We ran HISS on a neutral I vacancy in AgGa2S3I [P1] (35-atom cell) and found that its calculated widest gap near the Fermi level is 1.517 eV, its calculated gap between filled and empty levels is 1.280 eV, its net spin moment of the cell is 1 μB and its largest spin moment on one atom is 0.209 μB. When a Bi-for-Zn substitution (site 4 of 4) in Mg<sub>4</sub>Zn<sub>4</sub>S<sub>7</sub>Se [#156] (1 in 12) is calculated with r²SCAN, the lattice constant a is 3.958 Å, the lattice constant c is 25.98 Å, the mean distance from the doped site to its 4 nearest neighbours is 2.837 Å and the change in volume per atom is 2.435 %. When a film, in (100) orientation, of YTi<sub>2</sub>Ir<sub>2</sub> (about 8 Å thick (on the ordered crystal's own axes)) is calculated with r²SCAN, the density of states within about 0.2 eV of the Fermi level is 1.232 states/eV per atom. We ran HSE on the (001) facet of europium vanadate (EuVO<sub>4</sub>) [#88] (8.5 Å film) and found that its electron affinity is 5.4 eV. When a film, in (001) orientation, of Y<sub>4</sub>Ga<sub>2</sub>N (about 15 Å thick (on the ordered crystal's own axes), with In for the outermost Y) is calculated with r²SCAN, the work function is 3.6 eV. When a (110)-oriented TiMoN surface [#109] (5.9 Å film) is calculated with GGA-PBEsol, the surface energy is 2.9 J/m². When K2SrCdBi2 [P-4m2] is calculated with B1WC, the calculated band gap is 0.8 eV. We ran r²SCAN+D3(BJ) on a neutral H vacancy in LaHCl2 [R3m] (28-atom cell) and found that its net spin moment of the cell is 1 μB and its largest spin moment on one atom is 0.079 μB. We ran HSE on a neutral Mo-on-W antisite (next to 7 Mo and 1 W) in W3Mo13 [Amm2] (32-atom cell, Mo-rich) (remark: doubtful: it includes the strain energy of another functional's geometry) and found that its formation energy is 0.0 eV. We ran PET-OMat-S (machine-learned potential) on a (100)-oriented BaTiNiAs<sub>2</sub> surface [#119] (10.0 Å film) and found that its surface energy is 1.0 J/m². When Au<sub>4</sub>In<sub>3</sub>Sb [#25] is calculated with r²SCAN+D3(BJ)-ATM, the density of states within about 0.4 eV of the Fermi level is 0.327 states/eV per atom. When a (100) film of Fe2Pt2Ni5 (about 12 Å thick (on the ordered crystal's own axes), with Pd for the outermost Ni) is calculated with HISS, the work function is 5.0 eV. When a film, in (11-20) orientation, of CTa<sub>2</sub> (about 8 Å thick, with Cr for the outermost Ta) is calculated with r²SCAN, the density of states within about 0.2 eV of the Fermi level is 0.685 states/eV per atom, the spin polarisation near the Fermi level is -14.98 % and the largest spin moment on one atom is 2.545 μB. When the (100) surface of Ti2Pt2Pd [P4/mbm] (3.6 Å film) is calculated with HISS+SOC, the work function is 4.4 eV. When a Ti-for-Zr substitution in Zr<sub>2</sub>Co [#140] (1 in 16) is calculated with PET-OMAD-S (machine-learned potential), the substitution energy is 0.1 eV. When a Zn-for-Al substitution in Mn<sub>3</sub>Co<sub>4</sub>Al [#139] (1 in 4) is calculated with r²SCAN, the substitution energy is 1.7 eV. When an Ag-for-Mo substitution in TiTa<sub>2</sub>Mo<sub>6</sub> [#162] (1 in 18) is calculated with r²SCAN, the lattice constant a is 7.726 Å, the lattice constant c is 2.818 Å, the mean distance from the doped site to its 8 nearest neighbours is 2.788 Å and the change in volume per atom is 0.548 %. We ran r²SCAN on a neutral Ni vacancy in CoNi2 [Immm] (27-atom cell, Ni-rich) and found that its formation energy is 1.7 eV. When Ba<sub>2</sub>CN<sub>2</sub>BrI [#8] is calculated with HSE, the lattice constant a is 10.27 Å, the lattice constant b is 4.683 Å and the lattice constant c is 8.676 Å. We ran r²SCAN on a (001)-oriented Cu<sub>2</sub>In surface [#63] (8.5 Å film) and found that its calculated band gap is 0.0 eV. We ran GGA-PBEsol on a neutral N interstitial in In<sub>6</sub>NP<sub>5</sub> [#25] (24-atom cell, from the pure elements) and found that its formation energy is 1.7 eV. We ran MACE-MPA-0+D3(BJ) (machine-learned potential) on a (100)-oriented ScAgSe<sub>2</sub> surface [#19] (6.0 Å film) and found that its surface energy is 0.9 J/m². We ran GAM on vanadium dioxide (VO<sub>2</sub>) [#12] and found that its density of states within about 0.4 eV of the Fermi level is 0.512 states/eV per atom, its spin polarisation near the Fermi level is 99.40 % and its largest spin moment on one atom is 1.534 μB. When AgCu<sub>2</sub> [#151] is calculated with HSE, the calculated band gap is 0.0 eV.